First-principles data

Ta-Ni-Pt compound Ta$_{6}$NiPt in Pm$\bar{3}$, No. 200 | HISS | shear modulus (Hill average): 117.7 GPa | Young's modulus (Hill average): 303.3 GPa | highest zone-centre vibration of the computed cell: 288.1 cm⁻¹ | energy of mixing from Ta3Pt and Ta3Ni in the Pm-3n structure: -1.142 meV/atom | Poisson's ratio (Hill average): 0.288 | longitudinal speed of sound in a polycrystal: 4.867 km/s
ZnGeN2 in I-42d | PET-OMat-S (machine-learned potential) | shear modulus (Hill average): 94.86 GPa | Young's modulus (Hill average): 237.2 GPa | elastic constant C11: 238.6 GPa | elastic constant C12: 112.0 GPa | elastic constant C13: 123.2 GPa | elastic constant C33: 229.3 GPa
CuAl4 in R-3m | EAM (force field) | shear modulus (Hill average): 31.71 GPa | Young's modulus (Hill average): 84.74 GPa | elastic constant C11: 143.9 GPa | elastic constant C12: 72.01 GPa | elastic constant C13: 60.42 GPa | elastic constant C33: 111.8 GPa
Ti-Nb-Ru compound Ti$_{3}$NbRu$_{4}$ in P4/mmm, No. 123 | PET-OMat-S (machine-learned potential) | shear modulus (Hill average): 95.41 GPa | Young's modulus (Hill average): 248.8 GPa | elastic constant C11: 364.3 GPa | elastic constant C12: 118.8 GPa | elastic constant C13: 148.2 GPa | elastic constant C33: 347.0 GPa
Zr-Au-Ga compound ZrAuGa$_{2}$ in P4/mmm, No. 123 | DFT-PBEsol | shear modulus (Hill average): 55.63 GPa | Young's modulus (Hill average): 146.0 GPa | elastic constant C11: 189.2 GPa | elastic constant C12: 112.9 GPa | elastic constant C13: 93.63 GPa | elastic constant C33: 190.7 GPa
Ag-Cu-In compound Ag$_{2}$CuIn in Imm2, No. 44 | PET-OMat-S (machine-learned potential) (remark: doubtful) | shear modulus (Hill average): 12.88 GPa | Young's modulus (Hill average): 36.81 GPa | Poisson's ratio (Hill average): 0.429 | longitudinal speed of sound in a polycrystal: 3.321 km/s | transverse speed of sound in a polycrystal: 1.171 km/s | elastic Debye temperature: 152.9 K
V5Pd in Cmmm | MEAM (force field) (remark: doubtful: it relaxed to a cell whose proportions differ from the given one's by over 8%) | shear modulus (Hill average): 51.98 GPa | Young's modulus (Hill average): 141.9 GPa | Poisson's ratio (Hill average): 0.365 | longitudinal speed of sound in a polycrystal: 5.882 km/s | transverse speed of sound in a polycrystal: 2.709 km/s | elastic Debye temperature: 376.1 K
MgAl2B6 in R-3m | PET-OMAD-S (machine-learned potential) | shear modulus (Hill average): 123.0 GPa | Young's modulus (Hill average): 294.0 GPa | highest zone-centre vibration of the computed cell: 916.3 cm⁻¹ | energy of mixing from AlB2 and MgB2 in the P6/mmm structure: -27.66 meV/atom | Poisson's ratio (Hill average): 0.195
In$_{4}$AlSb$_{3}$P$_{2}$ in Cm, No. 8 | DFT-PBEsol | shear modulus (Hill average): 25.96 GPa | Young's modulus (Hill average): 66.84 GPa | highest zone-centre vibration of the computed cell: 403.4 cm⁻¹ | energy of mixing from In4AlSb5 and In4AlP5 in the Imm2 structure: 32.23 meV/atom | Poisson's ratio (Hill average): 0.288 | Vickers hardness (empirical estimate): 3.919 GPa
Ti-Nb-Ir compound Ti$_{2}$NbIr in P4$_{2}$/mmc, No. 131 | SevenNet-l3i5 (machine-learned potential) | shear modulus (Hill average): 34.47 GPa | Young's modulus (Hill average): 97.53 GPa | elastic constant C11: 220.3 GPa | elastic constant C12: 163.0 GPa | elastic constant C13: 169.0 GPa | elastic constant C33: 292.7 GPa
AgCoB (silver cobalt boride) in P4/nmm, No. 129 | PET-OMat-S (machine-learned potential) | shear modulus (Hill average): 62.20 GPa | Young's modulus (Hill average): 162.9 GPa | elastic constant C11: 248.5 GPa | elastic constant C12: 74.49 GPa | elastic constant C13: 111.3 GPa | elastic constant C33: 191.9 GPa
Sr2CdO3 in P-3m1 | DFT-r2SCAN | shear modulus (Hill average): 47.21 GPa | Young's modulus (Hill average): 123.6 GPa | elastic constant C11: 172.7 GPa | elastic constant C12: 84.29 GPa | elastic constant C13: 70.80 GPa
RbCu$_{3}$Se$_{2}$ (rubidium copper selenide) in P$\bar{3}$m1, No. 164 | PET-OMAD-S (machine-learned potential) | shear modulus (Hill average): 10.32 GPa | Young's modulus (Hill average): 26.05 GPa | elastic constant C11: 41.20 GPa | elastic constant C12: 13.59 GPa | elastic constant C13: 13.38 GPa | elastic constant C33: 17.25 GPa
Mg$_{2}$CdHg$_{4}$S$_{7}$ (magnesium cadmium mercury sulfide) in R3m, No. 160 | DFT-PBEsol | shear modulus (Hill average): 16.50 GPa | Young's modulus (Hill average): 45.29 GPa | elastic constant C11: 88.46 GPa | elastic constant C12: 49.28 GPa | elastic constant C13: 42.13 GPa
AlScO$_{3}$ (aluminum scandium oxide) in P2$_{1}$/m, No. 11 | PET-OMat-S (machine-learned potential) | shear modulus (Hill average): 65.27 GPa | Young's modulus (Hill average): 166.5 GPa | Poisson's ratio (Hill average): 0.275 | longitudinal speed of sound in a polycrystal: 7.646 km/s | transverse speed of sound in a polycrystal: 4.258 km/s | elastic Debye temperature: 633.5 K [experiment: AlScO3 (Pnma): longitudinal speed of sound 9.25 km/s (polycrystal, bulk density 4.15 g/cm3); AlScO3 (perovskite, Pnma): shear modulus 140 GPa (isotropic aggregate value), transverse speed of sound 5.72 km/s (isotropic aggregate value)]
Cd$_{2}$Sn$_{2}$P$_{3}$Sb in C2, No. 5 | PET-OMAD-S (machine-learned potential) | shear modulus (Hill average): 25.32 GPa | Young's modulus (Hill average): 66.01 GPa | highest zone-centre vibration of the computed cell: 324.9 cm⁻¹ | Poisson's ratio (Hill average): 0.303 | longitudinal speed of sound in a polycrystal: 4.154 km/s | transverse speed of sound in a polycrystal: 2.207 km/s